Calculated properties

Crystal; System; Method; Remark; Result
indium adatom on free-standing monolayer hexagonal BN; -; r2SCAN+rVV10; "the conduction band edge is a weakly bound state; such values missed their lab check"; (+/0) donor level below the conduction band 3.30 eV
F on O's site in amorphous InGaZnO4 of low density (5.53 g/cm³); at an O site originally bonded to Zn at 1.98 Å, In at 2.15 Å, In at 2.40 Å, In at 2.40 Å; HISS; "a learned potential made the glass; not checked against measurements; one site in one model"; (+/−) transition level below the conduction band -0.49 eV
interstitial O in amorphous In-Zn oxide (In:Zn = 1:1); at a site where it rests at charge 0 as a peroxide ion, with O bonded to Zn at 2.01 Å, Zn at 2.09 Å, In at 2.22 Å, and O bonded to In at 2.15 Å, In at 2.46 Å; HSE06 (relaxed in HSE06); "a learned potential made the glass; not checked against measurements, and a related check on crystals missed; one site in one model"; "(0/−) acceptor level below the conduction band 0.35 eV; (−/2−) double acceptor level below the conduction band 1.29 eV; (0/2−) transition level above the valence band 1.23 eV; (0/−) acceptor level above the valence band 1.70 eV; (−/2−) double acceptor level above the valence band 0.75 eV"